Computed values

Task: estimate the hybrid DFT (HSE06) result for CsIF(110) in I4/mmm (12.3 Å film).
Answer: calculated band gap 3.26 eV

Q: What does DFT (r2SCAN) give for Sc₃Ir₂Ga₄(100) in C2/m (8.5 Å film)?
A: The calculated band gap is 0.00 eV.

Task: estimate the OFR2 result for the (001) surface of Rh2Pt5 in C2/m (12.2 Å film).
Answer: calculated band gap 0.00 eV

Q: What does hybrid DFT (HSE06) give for Ta₂MoCo₉ in P-3m1?
A: The calculated band gap is 0.00 eV.

Task: estimate the hybrid DFT (HSE06) result for Fe₅Pt₄Pd(110) in P2/m (6.9 Å film).
Answer: calculated band gap 0.00 eV

Task: estimate the hybrid DFT (HSE06) result for ordered Sr₁.₅Ca₀.₅Zn(110) in P4/mmm (10.9 Å film).
Answer: calculated band gap 0.00 eV

Q: What does DFT (r2SCAN) give for V₈Mo₃ in C2/m?
A: The calculated band gap is 0.00 eV.

Task: estimate the DFT (r2SCAN) result for BaSn₂Te₃ in C2/c.
Answer: calculated band gap 1.17 eV

Task: estimate the HISS result for ordered Sr₀.₈Ca₀.₂S(100) in I4/mmm (6.3 Å film).
Answer: calculated band gap 2.52 eV

Q: What does hybrid DFT (HSE06) give for Si₁₁Ge in C2?
A: The calculated band gap is 1.70 eV.

Q: What does hybrid DFT (HSE06) give for the (100) surface of CaCuAl in Pnma (10.5 Å film)?
A: The calculated band gap is 0.00 eV.

Q: What does hybrid DFT (HSE06) give for ordered Mg₀.₂Hg₀.₄Zn₀.₄Te(100) in I-4m2 (4.5 Å film)?
A: The calculated band gap is 2.24 eV.

Q: What does DFT (r2SCAN) give for Nb₁₆ZrV in C2/m?
A: The calculated band gap is 0.00 eV.

Q: What does AM05 give for Ti₃Cu₄Si₂(10-10) in P-62m (20.9 Å film)?
A: The calculated band gap is 0.00 eV.

Task: estimate the hybrid DFT (HSE06) result for Ta₂MoPd(110) in P4/mmm (6.9 Å film).
Answer: calculated band gap 0.00 eV

Q: What does LDA (VWN) give for a (001) film of Sr3Rh4Zn2 (about 8 Å thick (on the ordered crystal's own axes), with Pt for the outermost Rh)?
A: The calculated band gap is 0.00 eV.

Task: estimate the GW (G0W0@r²SCAN) result for GeO2 in Pnma.
Answer: calculated band gap 5.74 eV
Measurements on GeO2 (rutile, P42/mnm) find a band gap of 4.68 eV.

Q: What does hybrid DFT (HSE06) give for SrAu₅Ga(100) in I-4m2 (10.7 Å film)?
A: The calculated band gap is 0.00 eV.

Q: What does hybrid DFT (HSE06) give for a (11-20) slab of Ba₂PdGe (about 9 Å thick (on the ordered crystal's own axes), with Au for the outermost Pd)?
A: The calculated band gap is 0.00 eV.

Q: What does hybrid DFT (HSE06) give for Hf₄ZrC₂N₃ in I4mm?
A: The calculated band gap is 0.00 eV.

Q: What does DFT-PBEsol give for NbPtCu4 in F-43m?
A: The calculated band gap is 0.00 eV.

Task: estimate the hybrid DFT (HSE06) result for the (11-20) surface of HfTa2MoC3 in R3m (7.8 Å film).
Answer: calculated band gap 0.00 eV

Task: estimate the r²SCAN+rVV10 result for TaNi₂Ga(110) in Fm-3m (10.4 Å film).
Answer: calculated band gap 0.00 eV

Task: estimate the DFT-PBEsol result for Fe₅PtPd₃Ni in P4mm.
Answer: calculated band gap 0.00 eV

Task: estimate the DFT-PBEsol result for Ag₂SiTe₃ in Cm.
Answer: calculated band gap 0.00 eV

Q: What does hybrid DFT (HSE06) give for YInSnBr₆(11-20) in P312 (14.8 Å film)?
A: The calculated band gap is 3.51 eV.

Task: estimate the HISS result for CaMnSb₂(100) in P4/nmm (6.4 Å film) (remark: not the ground state).
Answer: calculated band gap 0.00 eV

Q: What does HISS give for MgSc₄PtCu₂(10-10) in R-3m (4.0 Å film)?
A: The calculated band gap is 0.00 eV.

Task: estimate the evGW0@PBEsol result for YScAlInN₄ in P2/m.
Answer: calculated band gap 2.61 eV

Q: What does HSEsol give for the (100) surface of CaRuCoSi2 in I-4m2 (10.0 Å film)?
A: The calculated band gap is 0.00 eV.

Task: estimate the hybrid DFT (HSE06) result for In₂SbSe(110) in P4/mmm (8.9 Å film).
Answer: calculated band gap 0.00 eV

Task: estimate the HSE12s result for Ta₅Te₂ in I4/mmm.
Answer: calculated band gap 0.00 eV